Computed values

amorphous 2:1:1 indium-gallium-zinc oxide, 36 In atoms, melt-quench model no. 8, without defects; r2SCAN (remark: such values missed their lab check, which had only other elements; a learned potential made the glass); mean absolute ¹¹⁵In quadrupolar coupling constant C_Q over all sites 183 MHz; magnitude of the ¹¹⁵In quadrupole coupling constant C_Q averaged over the 8 atoms with 5 O nearest neighbors 187 MHz; magnitude of the ¹¹⁵In quadrupole coupling constant C_Q averaged over the 25 atoms with 6 O nearest neighbors 179 MHz